formula & space group & theory & remark & magnetic moment per atom [μB/atom] \\
\hline
triclinic Sn5ZnHg6Cu11BTe24 & No. 1 & HSEsol & - & 0.00 \\
Sr24B7N23 & P4mm & r2SCAN meta-GGA & - & 0.00 \\
triclinic IrAlI2Br4 & No. 2 & r2SCAN+rVV10 & - & 0.00 \\
monoclinic CaFe3O13P3 & No. 11 & r2SCAN+U & the magnetic order is undecided & 0.25 \\